Calculated properties

[DFT (PBEsol)] AuHg2BSe4 (I-4): calculated band gap = 0.00 eV
[B3PW91] Cs2AgYCl6 (Fm-3m): calculated band gap = 5.66 eV